Simulation summary

We ran HSEsol on chalcopyrite-type zinc germanium phosphide and found that its formation energy is -0.27 eV per atom. Experiment gives ZnGeP2 (I-42d) a formation enthalpy of -96.7 kJ/mol. We ran r2SCANh on α-niobium dioxide and found that its formation energy is -2.81 eV per atom. As measured, it has a formation enthalpy of -188.9 kcal/mol (deformed rutile, 298.15 K, third-law analysis of data at 1177-1361 K, equilibrium with Cr). We ran r2SCAN+U on Zn2Ni3O8 [No. 12] and found that its formation energy is -1.04 eV per atom. We ran r2SCAN meta-GGA on Pb2(BO3)Br [No. 150] and found that its formation energy is -1.79 eV per atom. When Cu3TaTe3S [No. 160] is calculated with r2SCAN+rVV10, the formation energy is -0.39 eV per atom. We ran r2SCAN meta-GGA on K5BiO5 [C2] and found that its formation energy is -1.38 eV per atom. We ran r2SCAN+rVV10 on La2PtO4 [No. 64] and found that its formation energy is -2.86 eV per atom. When Na2MnGeO4 [No. 7] is calculated with r2SCAN+U, the formation energy is -2.02 eV per atom. We ran r2SCAN+rVV10 on Pd3Bi2Se2 [No. 12] and found that its formation energy is -0.38 eV per atom. We ran r2SCAN meta-GGA on Sc2Zr [C2/m] and found that its formation energy is 0.00 eV per atom. When antiperovskite Ti3TlN is calculated with r2SCAN meta-GGA, the formation energy is -0.86 eV per atom. We ran r2SCAN+D4 on ordered GeSe0.5S0.5 [No. 26] and found that its formation energy is -0.25 eV per atom. When Ba2NH [R-3m] is calculated with r2SCANh, the formation energy is -0.66 eV per atom. We ran r2SCAN+U on Ca2Ni(OH)6 [P21/c] and found that its formation energy is -1.77 eV per atom. We ran r2SCAN meta-GGA on Al6C3N2 [R-3m] and found that its formation energy is -0.64 eV per atom. We ran r2SCAN meta-GGA on V6RhCu [No. 200] and found that its formation energy is -0.17 eV per atom. We ran r2SCAN meta-GGA on NbRhSb [F-43m] and found that its formation energy is -0.44 eV per atom. When Sr2ZnMoO6 [I4/m] is calculated with r2SCAN meta-GGA, the formation energy is -2.59 eV per atom. When Zr2CO [No. 15] is calculated with r2SCAN meta-GGA, the formation energy is -1.95 eV per atom. We ran vdW-DF3-opt2 on Sc4SbTe3 [No. 194] and found that its formation energy is -1.18 eV per atom. We ran r2SCAN meta-GGA on V2OF5 [P1] and found that its formation energy is -3.18 eV per atom. When Sm2MnRhO6 [No. 2] is calculated with r2SCAN meta-GGA, the formation energy is -2.69 eV per atom. When Ca2Ni5B4 [No. 12] (nonmagnetic calculation) is calculated with r2SCAN meta-GGA, the formation energy is -0.36 eV per atom. We ran r2SCAN meta-GGA on Pr4N3Br [No. 194] and found that its formation energy is -1.56 eV per atom.